Computed values

B2PN (Pm) by B3PW91 (remark: doubtful: it includes the strain energy of another functional's geometry) → relative energy vs. Amm2 ordering 6.874 meV per atom
Ga4As3Bi (P-43m, #215) by SevenNet-0 (machine-learned potential) → relative energy vs. Amm2 ordering -0.011 meV per atom
HfSi3C4 (Amm2, #38), Imm2 order with 42% unlike pairs by PET-OMat-S (machine-learned potential) → relative energy vs. Amm2 ordering -0.793 meV per atom
ScAl3N4 (Amm2, #38), C2 order by AM05 (remark: doubtful: it includes the strain energy of another functional's geometry) → relative energy vs. Amm2 ordering -0.002 meV per atom
CaY2Au2AgIn3 (Ima2, #46) by DFT-LDA (remark: doubtful: it includes the strain energy of another functional's geometry) → relative energy vs. Amm2 ordering -4.359 meV per atom
WMoRu5Ir (P1, #1) by MACE-MPA-0 (machine-learned potential) → relative energy vs. Amm2 ordering 4.691 meV per atom
Mg6SiGe3 (Immm, #71) by WC (remark: doubtful: it includes the strain energy of another functional's geometry) → relative energy vs. Amm2 ordering -1.435 meV per atom
GeSn3TeSe3 (Imma, #74), Imma order with 50% unlike pairs by PET-OMAD-S (machine-learned potential) (remark: doubtful: the cells may differ in a second way, such as a distortion that only some of them made, so their differences needn't come from the stated change) → relative energy vs. Amm2 ordering 17.24 meV per atom
RbScGaF7 (Imma, #74) by vdW-DF2 (remark: doubtful: it includes the strain energy of another functional's geometry) → relative energy vs. Amm2 ordering -6.235 meV per atom
WMo2CrC4 (Cm) by optB88-vdW (remark: doubtful: it includes the strain energy of another functional's geometry) → relative energy vs. Amm2 ordering -2.127 meV per atom
Ti4Ir2Si3Ge (Imma) by r2SCAN+SOC (remark: doubtful: it includes the strain energy of another functional's geometry) → relative energy vs. Amm2 ordering 3.842 meV per atom
GaAl3SbPAs2 (Imm2, #44), Imm2 order with 100% unlike pairs by AM05 (remark: doubtful: it includes the strain energy of another functional's geometry) → relative energy vs. Amm2 ordering 9.324 meV per atom
GaSc2N3 (Cmcm, #63), Cmcm order with 22% unlike pairs by HSE06 hybrid DFT (remark: doubtful: it includes the strain energy of another functional's geometry) → relative energy vs. Amm2 ordering -24.65 meV per atom
Sn2GeSi5 (Ima2, #46) by HSE12 (remark: doubtful: it includes the strain energy of another functional's geometry) → relative energy vs. Amm2 ordering 7.949 meV per atom
Sc2InGaN4 (Pm, #6) by RPA@r2SCAN → relative energy vs. Amm2 ordering -15.21 meV per atom
Pt3ZnPbSb (Cm) by SevenNet-l3i5 (machine-learned potential) → relative energy vs. Amm2 ordering -10.69 meV per atom
KTlInF7 (Immm, #71), Imm2 order with 100% unlike pairs by GGA-PBEsol → relative energy vs. Amm2 ordering -2.237 meV per atom
Sr2PdLiAs2 (Pmma, #51) by GGA-PBEsol (remark: doubtful) → relative energy vs. Amm2 ordering 23.21 meV per atom
Cd2Hg2SeTe3 (Ima2, #46) by revPBE0 (remark: doubtful: it includes the strain energy of another functional's geometry) → relative energy vs. Amm2 ordering 8.124 meV per atom
Y2FeCoGe4 (P1, #1) by N12 (remark: doubtful: it includes the strain energy of another functional's geometry) → relative energy vs. Amm2 ordering -16.29 meV per atom
GaAl3P2As2 (Cmm2, #35) by MS2 (remark: doubtful: it includes the strain energy of another functional's geometry) → relative energy vs. Amm2 ordering -0.059 meV per atom
Mg2Cd2S3Se (C2, #5) by WC (remark: doubtful: it includes the strain energy of another functional's geometry) → relative energy vs. Amm2 ordering 0.099 meV per atom
CaMgZn2Se4 (Imm2, #44) by vdW-DF3-opt1 (remark: doubtful: it includes the strain energy of another functional's geometry) → relative energy vs. Amm2 ordering 3.687 meV per atom
InGa2BP4 (P1, #1) by sX-LDA (remark: doubtful: it includes the strain energy of another functional's geometry) → relative energy vs. Amm2 ordering -11.77 meV per atom